| compound | case | method | remark | result |
|---|---|---|---|---|
| CoF adsorbed on Si-terminated CoSi2(111) | - | rev-vdW-DF2 | some starts fell apart, so it may be short-lived | net adsorbate charge (Bader partitioning of the electron density) -0.26 e; Δφ on adsorption at 1.12 nm² per adsorbate 0.57 eV; wavenumber of the stiffest harmonic adsorbate mode 605 cm^-1 |
| CH₃N(C)CH₂CN(CH)CH₃ adsorbate on Ni(111) | - | rev-vdW-DF2 | - | d_min(C–Ni), adsorbate C to surface Ni 1.80 angstrom; d_min(N–Ni), adsorbate N to surface Ni 2.12 angstrom; longest carbon-nitrogen bond length in the adsorbate 1.48 angstrom; r(C–C) within the adsorbate 1.53 angstrom |
| hydroxylated monoclinic ZrO2(-111), with 4.5 bridging OH per nm² | reaction C2H3O2* + H2O → AcOH + OH* at a full inhibitor layer of acetic acid (bound by AcOH + OH* → C2H3O2* + H2O; 4.5 per nm²), 1.33 nm² cell | r2SCAN+rVV10 | this method missed its lab check on layers' densities and losses | reaction energy from the separated reactants to the adsorbed products 0.06 eV; reaction energy to the fully separated products, referenced to the separated reactants 1.16 eV; reaction energy for desorption of the gaseous product 1.10 eV |
| N dangling bond (back-bonded to two Si) near the nitrided SiO₂/Si(110) interface | 0.3 Å into the amorphous SiO2 from interface 2, total charge +1, reaction: among the atoms of N-H + H on an anion, a step that breaks Si-Si, Si-H, Si-H and N-H and forms Si-N, Si-Si and H-H | HISS + transition-state theory with a kT/h prefactor | one path at one site in one model; a more direct path may be much lower; a lower spin state wasn't relaxed; not checked against measurements | log10 of the ZPE-corrected forward rate constant in s⁻¹ at 125 °C -15.2; log10 of the ZPE-corrected forward rate constant in s⁻¹ at 400 °C -3.5; log10 of the reverse-reaction rate per second with zero-point vibrational energy correction, 125 °C -11.0; log10 of the reverse-reaction rate per second with zero-point vibrational energy correction, 400 °C -1.0 |